We ran LAK ΔSCF on r2SCAN geometries on an O atom (neighbours Zn at 1.95 Å (which has 5 O), In at 2.10 Å (6 O), In at 2.10 Å (5 O); H at 2.25 Å; 2.25 Å from the defect) at an O vacancy holding one H (charge -1; as H on metal; the missing O was bonded to 3 In and 1 Zn; nearest metals Zn at 1.6 Å, In at 1.9 Å, In at 2.4 Å, In at 2.4 Å and Ga at 3.5 Å) in amorphous InGaZnO4 (remark: not checked against measurements; a learned potential made the glass; metals trap two of the electrons, and in HSE06 such forms are almost never as stable as charge +1; without the cell's charged background, about 0.2 eV higher per unit of positive charge) and found that its core-electron binding energy shift ΔCEBE of O 1s from the O mean in the defect-free film is -0.99 eV.